First-principles data

| Compound | Symmetry | System | Method | Lowest zone-center optical phonon frequency (negative if imaginary) [cm^-1] |
|---|---|---|---|---|
| Ru4NiCo | #123 | - | GGA-PBEsol | 101.4 |
| La2Ba2O5 | #12 | at the lattice parameters of Ba2Y2O5 | MACE-MPA-0 (machine-learned potential) | 93.21 |
| IrTa | #65 | - | r²SCAN | 41.36 |
| BaSr2MgO | P4/mmm | - | WC | 52.18 |
| MnPd8 | I4/mmm | - | r²SCAN | 119.3 |
| V2TiCN2 | #8 | - | SevenNet-l3i5 (machine-learned potential) | 201.7 |
| C15 HfV2 | Fd-3m | - | GGA-PBEsol | -34.61 |
| SO3 | P21/c | +1.5% shear strain between [001] and [010] | r²SCAN+D3(BJ) | 47.52 |
| In4N3As | #156 | -3.6% [0001] uniaxial strain | SOGGA | 27.14 |
| Ga2CuLiSe4 | #121 | +0.5% [100] uniaxial strain | HSE | 72.12 |
| PtTa | #123 | - | HSE | 117.9 |
| CrB-type YGe | - | -1.6% biaxial strain parallel to (001) | GGA-PBEsol | 114.2 |